## NbTi3Si4 (#47)
PET-MAD-S 1.6 (machine-learned potential) results
bulk modulus: 136 GPa

## Ba2RuTaO6 (#123)
MACE-MPA-0 (machine-learned potential) results
bulk modulus: 156 GPa